amorphous-phase InGaZnO4, O atom (bonded to 2 Ga and 1 Zn; 2.49 Å from the defect) at an O vacancy (charge 0; the missing O was bonded to 2 Ga and 2 Zn; nearest metals Ga at 1.4 Å, Zn at 1.6 Å, Zn at 2.3 Å, Ga at 2.4 Å and Zn at 3.5 Å) by LAK on r²SCAN geometries (remark: such values missed their lab check; a learned potential made the glass) => quadrupole coupling C_Q of ¹⁷O 4.26 MHz